Computed values

| formula | space group | theory | result |
|---|---|---|---|
| monoclinic Ca2La2MgO12Ti3 | P21/c, #14 | r2SCAN | hole effective mass along the b axis 1.2 mₑ; effective mass of holes in the c direction 4.1 mₑ |
| monoclinic Ac2HoRb3Te6 | C2/m, #12 | r2SCAN+rVV10 | mh* (∥ a) 0.58 mₑ; hole effective mass along the b axis 0.59 mₑ; out-of-plane hole effective mass (⊥ ab) 2.6 mₑ |
| Rb3YU2Se6 | C2/m | r2SCAN+rVV10 | hole effective mass along the b axis 15 mₑ; hole effective mass at 8 degrees from the crystallographic a direction 25 mₑ |
| Na3Tb2DyS6 | C2/m | r2SCAN | hole effective mass along the b axis 0.85 mₑ; mh* (∥ a) 0.86 mₑ; out-of-plane hole effective mass (⊥ ab) 2.2 mₑ |
| triclinic C22H29BO4 | P1, #1 | r2SCAN+rVV10 | mh* (∥ a) 2.8 mₑ |
| orthorhombic Hf3O10Sr4 | Cmce, #64 | r2SCAN | hole effective mass along the b axis 4.2 mₑ; effective mass of holes in the c direction 4.3 mₑ; mh* (∥ a) 4.7 mₑ |
| monoclinic CdF6Zn2 | C2/m, #12 | r2SCAN | hole effective mass along the b axis 2.1 mₑ; hole effective mass mh* at 12° to the [101] axis 2.9 mₑ; hole effective mass mh* at 12° to the [10−1] axis 39 mₑ |
| SrScF5 | Immm | r2SCAN | mh* (∥ a) 9.7 mₑ; effective mass of holes in the c direction 11 mₑ; hole effective mass along the b axis 16 mₑ |